[rev-vdW-DF2] reaction Ir(EtCp)(cod)* → Ir(cod)* + (EtCp)* on Ir(111) precovered with 3.7 CO per nm², 1.61 nm² cell, cod: 1,5-cyclooctadiene (remark: this method missed its lab check on clean surfaces' barriers; the barrier may be too high, as the path starts above the reactants' lowest state; DFT didn't follow the whole path): energy barrier for the surface reaction from the adsorbed initial state = 1.21 eV
[RPBE//rev-vdW-DF2] reaction HI* → H* + I* on Ru(0001) precovered with 0.6 cymene per nm², 1.59 nm² cell, cymene: p-cymene (remark: an adsorbed state may be short-lived; the path may rise further; only an estimate, as no saddle converged): energy barrier for the surface reaction from the adsorbed initial state = 0.12 eV